Calculated properties

rhombohedral ordered Hg<sub>0.8</sub>Zn<sub>0.2</sub>Se<sub>0.4</sub>Te<sub>0.6</sub> in R3m / PET-OMat-S+D3(BJ) (machine-learned potential) / bulk modulus B<sub>0</sub> 43 GPa
monoclinic BaMgPdZn in Cm / DFT (PBEsol) / electronic density of states near the Fermi level (within about 0.4 eV) 0.545 states/eV per atom
orthorhombic Au<sub>2</sub>AgAl in Cmmm / DFT (PBEsol) (remark: doubtful) / b 7.204 Å
CsInTe2 in I-4m2 / DFT (PBEsol) / hole effective mass (harmonic mean over directions) 0.734 mₑ / G<sub>VRH</sub> 12.44 GPa / E<sub>Hill</sub> 31.61 GPa / C<sub>11</sub> 49.20 GPa / C<sub>12</sub> 7.76 GPa
monoclinic PtMnSe<sub>4</sub> in P2/m / r2SCAN+rVV10 (remark: not the ground state; without LO-TO splitting) / maximum zone-center phonon frequency (no LO-TO splitting) 274 cm-1
rhombohedral ordered In<sub>0.8</sub>Ga<sub>0.2</sub>Sb in R3m / PET-MAD-S 1.6 (machine-learned potential) / formation energy per atom -0.23 eV/atom
monoclinic TlAlPAs in Cc / DFT (PBEsol) / hole effective mass (harmonic mean over directions) 0.089 mₑ / G<sub>VRH</sub> 32.47 GPa / E<sub>Hill</sub> 83.32 GPa / Poisson's ratio ν<sub>H</sub> in the Hill approximation 0.283 / longitudinal wave velocity of the polycrystalline aggregate 4.349 km/s
tetragonal ordered Y<sub>3</sub>HgAl<sub>0.5</sub>In<sub>1.5</sub> in I4mm / DFT-LDA / electronic density of states near the Fermi level (within about 0.4 eV) 0.692 states/eV per atom
tetragonal HgAl<sub>2</sub>Se<sub>4</sub> in P-42m / B1WC / computed band-gap energy 2.01 eV
trigonal RbLiSnCl<sub>6</sub> in P312, ε<sub>biax</sub> = +1.6% in the (0001) plane / DFT (PBEsol) / E<sub>strained</sub> − E<sub>unstrained</sub> 1.222 meV/atom / average in-plane stress (σ<sub>xx</sub> + σ<sub>yy</sub>)/2 (tensile > 0) 0.407 GPa
monoclinic ordered ZrSi<sub>0.75</sub>Ge<sub>1.25</sub> in Cm / DFT (PBEsol) / cell volume per atom 17.2 A^3/atom
orthorhombic VPd<sub>2</sub> in Cmcm, at the lattice parameters of VCu<sub>2</sub> / v2-sregTM / electronic density of states near the Fermi level (within about 0.2 eV) 0.879 states/eV per atom
tetragonal CsCuC<sub>2</sub> in P4<sub>2</sub>/mmc, uniaxial [110] strain of -0.75% / HSE06+BSE / ground-state direct-exciton binding energy 0.711 eV
MoPdNi2Ge2 in P4mm / HSE06 hybrid DFT (remark: without LO-TO splitting) / maximum zone-center phonon frequency (no LO-TO splitting) 292 cm-1
monoclinic Mg<sub>6</sub>SSe<sub>2</sub>Te<sub>3</sub> in Pm, ε<sub>biax</sub> = -2.4% in the (100) plane / rVV10 / computed band-gap energy 1.68 eV
Ti2N2O in I4/mmm / DFT-LDA / G<sub>VRH</sub> 44.70 GPa / E<sub>Hill</sub> 124.3 GPa / C<sub>11</sub> 232.1 GPa / C<sub>12</sub> 198.0 GPa / C<sub>13</sub> 146.9 GPa
YScCu in I4mm / DFT (PBEsol) / Debye temperature Θ<sub>D</sub> from the average sound velocity 296.7 K
tetragonal ordered AlP<sub>0.6</sub>Sb<sub>0.4</sub> in I-4m2 / mTASK / electron effective mass 0.53 mₑ
rhombohedral Sn<sub>2</sub>Pb<sub>3</sub>Se<sub>2</sub>Te<sub>3</sub> in R3m, uniaxial [1-100] strain of -2.4% / optB88-vdW (remark: doubtful: the gap is so narrow that the bands may be crossed or inverted) / computed band-gap energy 0.08 eV
low-pressure magnesium boronitride, (0001) in-plane biaxial strain of -3%, no out-of-plane cell relaxation / HSE06 hybrid DFT / computed E<sub>g</sub> (direct) 2.897 eV / E<sub>strained</sub> − E<sub>unstrained</sub> 19.81 meV/atom / average in-plane stress (σ<sub>xx</sub> + σ<sub>yy</sub>)/2 (tensile > 0) -9.061 GPa
hexagonal ZnNi<sub>2</sub>Cu<sub>3</sub> in P6/mmm / HSE06 hybrid DFT (remark: doubtful: the k-mesh, or the interpolation on it, may be too coarse) / electronic density of states near the Fermi level (within about 0.2 eV) 0.307 states/eV per atom
ScTiB4 in P6/mmm, 2 + 2 superlattice / r2SCAN meta-GGA / crystallographic density D<sub>x</sub> 4.074 g/cm^3 / mean nearest-neighbour distance 2.000 Å / lattice parameter a 3.076 Å / unit cell dimension c 13.53 Å / Ti–neighbour distance averaged over the 12 closest atoms 2.391 Å / Sc–neighbour distance averaged over the 12 closest atoms 2.516 Å
KNbO3 in P4mm / vdW-DF-cx / computed E<sub>g</sub> (direct) 2.308 eV
rhombohedral Al<sub>5</sub>P<sub>3</sub>Bi<sub>2</sub> in R3m / BEEF-vdW / computed band-gap energy 0.00 eV